Computed values

Bi_1 on Rh(111)
functional: transition-state theory on RPBE with PBEsol's prefactor
remark: the same calculation in r2SCAN+rVV10 missed its lab check on barriers; only a scale, as the barrier is under 3 kT
rate per path of hopping in the easiest direction (400 °C): 8.6e+10 s⁻¹

lone H adatom on an octahedrally coordinated (1T) ZrS2 monolayer
functional: transition-state theory on rev-vdW-DF2 with r2SCAN+rVV10's prefactor
remark: the same calculation in r2SCAN+rVV10 missed its lab check on barriers
rate per path of hopping in the easiest direction (25 °C): 100000 s⁻¹
rate per path of hopping in the easiest direction (100 °C): 3.9e+06 s⁻¹
rate per path of hopping in the easiest direction (250 °C): 2.6e+08 s⁻¹
rate per path of hopping in the easiest direction (400 °C): 2.8e+09 s⁻¹

lone antimony adatom on monolayer MoSe2
functional: transition-state theory on r2SCAN+rVV10
remark: this method missed its lab check on barriers; only a scale, as the barrier is under 3 kT
rate per path of hopping in the easiest direction (25 °C): 2.7e+11 s⁻¹
rate per path of hopping in the easiest direction (100 °C): 3.2e+11 s⁻¹
rate per path of hopping in the easiest direction (250 °C): 3.8e+11 s⁻¹
rate per path of hopping in the easiest direction (400 °C): 4.1e+11 s⁻¹

Mg_1 on Pt(111)
functional: transition-state theory on r2SCAN+rVV10
remark: this method missed its lab check on barriers; the program warned about an electronic state
rate per path of hopping in the easiest direction (25 °C): 1.2e+10 s⁻¹
rate per path of hopping in the easiest direction (100 °C): 3.8e+10 s⁻¹
rate per path of hopping in the easiest direction (250 °C): 1.4e+11 s⁻¹

single Cl atom adsorbed on clean NiAl(110)
functional: transition-state theory on rev-vdW-DF2 with r2SCAN+rVV10's prefactor
remark: the same calculation in r2SCAN+rVV10 missed its lab check on barriers; only a scale, as the barrier is under 3 kT
rate per path of hopping in the easiest direction (25 °C): 1.4e+12 s⁻¹
rate per path of hopping in the easiest direction (100 °C): 1.5e+12 s⁻¹
rate per path of hopping in the easiest direction (250 °C): 1.8e+12 s⁻¹
rate per path of hopping in the easiest direction (400 °C): 1.9e+12 s⁻¹

single tantalum adatom on copper (111) subjected to 3% in-plane biaxial compression
functional: transition-state theory on PBEsol with r2SCAN+rVV10's prefactor
remark: not checked against measurements; only a scale, as the barrier is under 3 kT
rate per path of hopping in the easiest direction (25 °C): 3.1e+11 s⁻¹
rate per path of hopping in the easiest direction (100 °C): 4.2e+11 s⁻¹
rate per path of hopping in the easiest direction (250 °C): 6e+11 s⁻¹
rate per path of hopping in the easiest direction (400 °C): 7.2e+11 s⁻¹

P_1 on Zr(0001)
functional: transition-state theory on PBEsol
remark: the same calculation in r2SCAN+rVV10 missed its lab check on barriers
rate per path of hopping in the easiest direction (25 °C): 1.5e+08 s⁻¹
rate per path of hopping in the easiest direction (100 °C): 1.2e+09 s⁻¹
rate per path of hopping in the easiest direction (250 °C): 1.4e+10 s⁻¹
rate per path of hopping in the easiest direction (400 °C): 5.5e+10 s⁻¹

single Ni adatom on bare CoSi2(111), ending in a Si-Co-Si trilayer
functional: transition-state theory on r2SCAN+rVV10
remark: this method missed its lab check on barriers
rate per path of hopping in the easiest direction (25 °C): 2.2e-19 s⁻¹
rate per path of hopping in the easiest direction (100 °C): 5.4e-13 s⁻¹
rate per path of hopping in the easiest direction (250 °C): 1e-05 s⁻¹
rate per path of hopping in the easiest direction (400 °C): 0.11 s⁻¹